DFT (r2SCAN) gives an isolated [0001] wire in vacuum, 0.95 nm in diameter, of hexagonal VSi₂ (vanadium disilicide) in P6₂22, no. 180 (modeled as a periodic V₁₂Si₂₄ cell of 36 atoms) (remark: magnetic here, unlike the bulk, perhaps spuriously) a highest atom-resolved magnetic moment of 2.23 Bohr magnetons, a minimum local magnetic moment (negative if antiparallel to the largest) of -1.72 Bohr magnetons and a net magnetic moment per 36-atom cell (sum of atomic moments) of 2.29 Bohr magnetons.
G0W0@ωB97X-D3(BJ)//ωB97X-D3(BJ) gives gaseous MoEtCl4 (name: tetrachloro(ethyl)molybdenum) (remark: not checked against measurements) an E_B of occupied level 7 (numbered from the HOMO, degenerate levels grouped) of 12.0 eV, an E_B of occupied level 8 (numbered from the HOMO, degenerate levels grouped) of 12.2 eV, an E_B of occupied level 9 (numbered from the HOMO, degenerate levels grouped) of 12.9 eV, an E_B of occupied level 10 (numbered from the HOMO, degenerate levels grouped) of 13.1 eV, an E_B of occupied level 11 (numbered from the HOMO, degenerate levels grouped) of 13.4 eV and an E_B of occupied level 12 (numbered from the HOMO, degenerate levels grouped) of 13.8 eV.